r2SCAN run on FrNbF6 (R-3) finished: lowest zone-center optical phonon frequency (negative if imaginary) = 61.14 cm⁻¹
HSE06 run on GaZnAg, thin (11-20)-oriented layer, thickness ~9 Å, Au replacing the outermost Ag atoms finished: work function φ = 4.49 eV
LDA run on rhombohedral CdNiF6 (R-3), neutral native nickel interstitial, 32 atoms/cell finished: net spin magnetisation per cell = 4 μ_B, largest on-site spin moment = 1.549 μ_B
PBEsol run on monoclinic HfGa2Cd3O8 (Cm), neutral oxygen-site vacancy (site 4 of 8), vs. pure elements, 28 atoms/cell finished: energy of formation = 2.36 eV
HSE06 run on In4Al3PAs6 (R3m), neutral In interstitial, 42-atom cell (remark: doubtful) finished: calculated largest energy gap near the Fermi level = 0.736 eV
HISS run on monoclinic Ca4SrS5 (C2/m), (100) slab, 11.6 Å thick film finished: E_vac − E_CBM = 2.82 eV
r2SCAN run on tetragonal Ni2NbSi2 (I4/mmm), (100) slab, 7.2 Å thick film finished: E_surf = 2.50 J/m²
HSE06 run on rhombohedral Ga3AlIr4Ba8 (R3m) finished: N(E) within ~0.4 eV of E_F = 0.780 states/eV per atom, enthalpy of mixing ΔH_mix from the R3m end members Ba2IrAl and Ba2IrGa = -0.816 meV per atom
r2SCAN run on trigonal AlInCaF6 (P312), copper atom occupying a calcium lattice site, 1 out of 6 finished: unit cell dimension a = 5.522 angstrom, cell length c = 5.703 angstrom, ⟨d_NN⟩ (dopant site, 6-fold coordination) = 2.060 angstrom, volumetric strain based on volume per atom = -1.366 %
HISS run on GaAl6Sb7 (R3m), neutral Sb vacancy (site 2 of 7), 42-atom cell (remark: doubtful) finished: calculated largest energy gap near the Fermi level = 0.303 eV, net spin magnetisation per cell = 0.500 μ_B, largest on-site spin moment = 0.078 μ_B
WC run on cubic Pt3V (Pm-3m) finished: N(E) within ~0.4 eV of E_F = 1.020 states/eV per atom, spin polarization ratio near the Fermi energy = 64.95 %, largest on-site spin moment = 1.382 μ_B [expt.: Pt3V (phase not stated): ordered moment = 1 μB (for V, 1.7 K, atomically ordered)]
PET-OMAD-S (machine-learned potential) run on rhombohedral Ti4Hf3CN6 (R3m) finished: K_0 = 254 GPa